Simulation summary

Formula; Space group; Case; Theory; Remark; Result
4H-SiC; P6_3mc; Ta_Si, 4H structure, k site of the Si sublattice, defect charge +1, phonon-carrier scattering excluded, isotropic average; HSE06 (partly with r²SCAN force constants) + T-matrix and Boltzmann transport; "the same calculation in r2SCAN missed its lab check on dopants that give free carriers; the defect's scattering is probably a little low; from a small supercell, whose images affect the defect strongly"; "lattice thermal conductivity at 300 K (1e17 defects/cm³) 462 W/(m K); lattice thermal conductivity at 300 K (1e18 defects/cm³) 416 W/(m K); lattice thermal conductivity at 300 K (1e19 defects/cm³) 302 W/(m K); lattice thermal conductivity at 300 K (1e20 defects/cm³) 138 W/(m K)"
rhombohedral GaInZnO4; R3m; Hf_Ga, orientationally averaged, ordered configuration, 1×10²⁰ cm⁻³ defects in the +1 charge state, without scattering by free carriers; PBEsol (partly with r²SCAN force constants) + T-matrix and Boltzmann transport; "the same calculation in r2SCAN missed its lab check on dopants that give free carriers; the defect's scattering is probably a little low; the real, disordered material conducts heat much less well"; lattice thermal conductivity at 300 K (with only the defect's force-constant change) 22.4 W/(m K)
wurtzite AlN; -; Mo_Al, q = +1, S = 2/2, n_def = 1×10²⁰ cm⁻³, without phonon–carrier scattering, orientational average; r²SCAN + T-matrix and Boltzmann transport; "this method missed its lab check on dopants that give free carriers; the defect's scattering is probably a little low; leaves out scattering by the defect's spin or reorientation"; "lattice thermal conductivity at 300 K (free paths limited by boundaries to 20 nm) 28.9 W/(m K); lattice thermal conductivity at 300 K (free paths limited by boundaries to 100 nm) 58.5 W/(m K); lattice thermal conductivity at 300 K (free paths limited by boundaries to 1000 nm) 88.7 W/(m K)"
sapphire (Al2O3); -; Cu_i, +1 charge state, 1 × 10²⁰ defects per cm³, excluding scattering by free carriers, isotropic average; PBEsol (partly with r²SCAN force constants) + T-matrix and Boltzmann transport; "the same calculation in r2SCAN missed its lab check on dopants that give free carriers; the defect's scattering is probably a little low; rough, as an atom is too loosely held to be harmonic"; lattice thermal conductivity at 300 K (with only the defect's force-constant change, as if it had no mass) 28.6 W/(m K)
bixbyite In2O3; -; Li_In, In position of site symmetry C2, defect charge -2, defect density 1E20/cm³, electron-phonon scattering not included; HSE06 (partly with r²SCAN force constants) + T-matrix and Boltzmann transport; "the same calculation in r2SCAN missed its lab check on dopants that give free carriers; the defect's scattering is probably a little low; the change in the bonds probably reaches beyond the atoms calculated; rough, as an atom is too loosely held to be harmonic"; lattice thermal conductivity at 300 K (with only the defect's force-constant change) 8.89 W/(m K)
c-BP; -; Mo_B, net charge: +1, unpaired electrons: 2, free-carrier scattering omitted; PBEsol (partly with r²SCAN force constants) + T-matrix and Boltzmann transport; "the same calculation in r2SCAN missed its lab check on dopants that give free carriers; leaves out scattering by the defect's spin or reorientation; rough, as it's largely extrapolated to long waves; from a small supercell, whose images affect the defect strongly"; lattice thermal conductivity at 300 K (1e21 defects/cm³) 36.1 W/(m K)
diamond cubic Si; Fd-3m; substitutional vanadium dopant, charge state -1, 2 unpaired electrons, free-carrier scattering neglected, defect concentration 1 × 10²⁰ cm⁻³; HSE06 (partly with r²SCAN force constants) + T-matrix and Boltzmann transport; "the same calculation in r2SCAN missed its lab check on dopants that give free carriers; leaves out scattering by the defect's spin or reorientation; from a small supercell, whose images affect the defect strongly"; "lattice thermal conductivity at 300 K (free paths limited by boundaries to 20 nm) 12.9 W/(m K); lattice thermal conductivity at 300 K (free paths limited by boundaries to 100 nm) 24.8 W/(m K); lattice thermal conductivity at 300 K (free paths limited by boundaries to 1000 nm) 41.5 W/(m K)"
zinc-blende GaAs; F-43m; Ta_Ga, neutral defect with 2 unpaired electrons, concentration 1 × 10²⁰ cm⁻³; HSE06 (partly with r²SCAN force constants) + T-matrix and Boltzmann transport; "the same calculation in r2SCAN missed its lab check; leaves out scattering by the defect's spin or reorientation; from a small supercell, whose images affect the defect strongly"; "lattice thermal conductivity at 300 K (with only the defect's mass change) 28.8 W/(m K); lattice thermal conductivity at 300 K (with only the defect's force-constant change) 34.8 W/(m K)"
cubic BN; -; Ni_i, charge state +2, 2 unpaired electrons, free-carrier scattering neglected, defect concentration 1 × 10²⁰ cm⁻³; HSE06 (partly with r²SCAN force constants) + T-matrix and Boltzmann transport; "the same calculation in r2SCAN missed its lab check on dopants that give free carriers; the defect's scattering is probably a little low; leaves out scattering by the defect's spin or reorientation"; "lattice thermal conductivity at 300 K (free paths limited by boundaries to 20 nm) 50.1 W/(m K); lattice thermal conductivity at 300 K (free paths limited by boundaries to 100 nm) 103 W/(m K); lattice thermal conductivity at 300 K (free paths limited by boundaries to 1000 nm) 159 W/(m K)"
wurtzite GaN; P63mc; Ag on Ga's site, charge -2, no free-carrier scattering, 1e20 defects/cm³, averaged over directions; r²SCAN + T-matrix and Boltzmann transport; this method missed its lab check on dopants that give free carriers; lattice thermal conductivity at 300 K (with only the defect's mass change) 182 W/(m K)
monoclinic HfO2; -; As_O, threefold O site, charge -1, As relaxed off the site, no free-carrier scattering, 1e20 defects/cm³, axes a < b < c; HSE06 (partly with r²SCAN force constants) + T-matrix and Boltzmann transport; "the same calculation in r2SCAN missed its lab check on dopants that give free carriers; the defect's scattering is probably a little low; the host's anharmonic force constants fit less well than usual"; "lattice thermal conductivity at 300 K (along a) 9.67 W/(m K); lattice thermal conductivity at 300 K (along b) 10.0 W/(m K); lattice thermal conductivity at 300 K (perpendicular to a and b) 8.46 W/(m K)"
beta-Ga2O3; C2/m; averaged over directions; HSE06 (partly with r²SCAN force constants) + Boltzmann transport (3- and 4-phonon scattering); not checked against measurements; lattice thermal conductivity at 300 K (isotopically pure) 16.4 W/(m K)